{"compound": "β-gallium oxide", "system": "Cd atom occupying a Ga lattice site (Cd_{Ga}), octahedral Ga site, charge -1, no free-carrier scattering, 1e20 defects/cm³, averaged over directions", "method": "r2SCAN + T-matrix and Boltzmann transport", "remark": "this method missed its lab check on dopants that give free carriers; the defect's scattering is probably a little low", "lattice thermal conductivity κL at 300 K for a boundary mean free path of 20 nm [W m-1 K-1]": 5.37, "lattice thermal conductivity κL at 300 K for a boundary mean free path of 100 nm [W m-1 K-1]": 8.30, "lattice thermal conductivity κL at 300 K for a boundary mean free path of 1000 nm [W m-1 K-1]": 12.4}
{"compound": "4H-silicon carbide", "system": "Pd atom occupying a C lattice site (Pd_{C}), 4H polytype, hexagonal (h) C site, neutral, 1e20 defects/cm³, averaged over directions", "method": "HSE06 (partly with r2SCAN force constants) + T-matrix and Boltzmann transport", "remark": "the same calculation in r2SCAN missed its lab check; from a small supercell, whose images affect the defect strongly", "lattice thermal conductivity κL at 300 K for a boundary mean free path of 20 nm [W m-1 K-1]": 23.9, "lattice thermal conductivity κL at 300 K for a boundary mean free path of 100 nm [W m-1 K-1]": 47.0, "lattice thermal conductivity κL at 300 K for a boundary mean free path of 1000 nm [W m-1 K-1]": 71.5}